reduced-density amorphous InGaZnO4 (ρ = 5.24 g cm⁻³), O atom (bonded to 2 Ga and 2 Zn; to 2 Ga and 1 Zn without the defect; 2.51 Å from the defect) at an O vacancy holding one H (charge -1; as H on metal; the missing O was bonded to 1 In, 1 Ga and 1 Zn; nearest metals In at 1.5 Å, Ga at 1.7 Å, Zn at 1.9 Å, Zn at 3.4 Å and Zn at 3.4 Å)
functional: r2SCAN meta-GGA
remark: not checked against measurements; a learned potential made the glass; metals trap two of the electrons, and in HSE06 such forms are almost never as stable as charge +1; without the cell's charged background, about 0.2 eV higher per unit of positive charge; with the core hole its sign may differ
initial-state O 1s binding-energy shift (relative to its element's mean in the defect-free film): 0.40 eV
initial-state O 1s binding-energy shift (relative to the same atom without the defect): -0.02 eV